| Formula | Theory | Remark | Result |
|---|---|---|---|
| glassy Sn–Zn–Si–Al–O (19.9 at.% Sn, 6.9 at.% Zn, 6.5 at.% Si, 2.9 at.% Al and 63.9 at.% O) | r²SCAN with HSE06's shift | a learned potential made the glass | calculated optical band gap (Tauc) 2.86 eV; optical constant n at 633 nm 1.917 |
| amorphous Hf52Nb23Al14La11 oxide | r²SCAN with HSE06's shift | a learned potential made the glass | calculated optical band gap (Tauc) 4.66 eV; optical constant n at 633 nm 2.058 |
| amorphous Si49B21Al15Zn15 oxide | r²SCAN with HSE06's shift | a learned potential made the glass | calculated optical band gap (Tauc) 5.66 eV; optical constant n at 633 nm 1.535 |
| glassy Al–Ta–O (25 at.% Al, 10.7 at.% Ta and 64.3 at.% O) | r²SCAN with HSE06's shift | a learned potential made the glass | calculated optical band gap (Tauc) 4.97 eV; optical constant n at 633 nm 1.844 |
| glassy Si–Zr–Al–O–N (22.2 at.% Si, 9.5 at.% Zr, 7.9 at.% Al, 30.2 at.% O and 30.2 at.% N) | r²SCAN with HSE06's shift | a learned potential made the glass | calculated optical band gap (Tauc) 3.72 eV; optical constant n at 633 nm 2.027 |
| amorphous Ge68Si27La5 oxide | r²SCAN with HSE06's shift | a learned potential made the glass | calculated optical band gap (Tauc) 5.13 eV; optical constant n at 633 nm 1.614 |
| glassy Hf–Zr–O (21.7 at.% Hf, 11.7 at.% Zr and 66.7 at.% O) | r²SCAN with HSE06's shift | a learned potential made the glass | calculated optical band gap (Tauc) 5.27 eV; optical constant n at 633 nm 2.120 |
| glassy W–Pb–Te–O (13.2 at.% W, 11.8 at.% Pb, 7.9 at.% Te and 67.1 at.% O) | r²SCAN with HSE06's shift | a learned potential made the glass | calculated optical band gap (Tauc) 3.83 eV; optical constant n at 633 nm 2.167 |
| glassy Ge–Ta–O (17.1 at.% Ge, 14 at.% Ta and 69 at.% O) | r²SCAN with HSE06's shift | a learned potential made the glass | calculated optical band gap (Tauc) 4.91 eV; optical constant n at 633 nm 1.924 |
| glassy Ta–Ba–Bi–O (22.1 at.% Ta, 6.8 at.% Ba, 3.6 at.% Bi and 67.5 at.% O) | r²SCAN with HSE06's shift | a learned potential made the glass | calculated optical band gap (Tauc) 4.56 eV; optical constant n at 633 nm 2.046 |
| Si–Sb–Te glass (38 at.% Si, 30 at.% Sb and 32 at.% Te) | r²SCAN with HSE06's shift | a learned potential made the glass; this method failed a lab check: Tauc gap, between like materials | calculated optical band gap (Tauc) 0.705 eV |
| amorphous Sb31As29S30Se10 | r²SCAN with HSE06's shift | a learned potential made the glass; this method failed a lab check: Tauc gap, between like materials | calculated optical band gap (Tauc) 1.10 eV |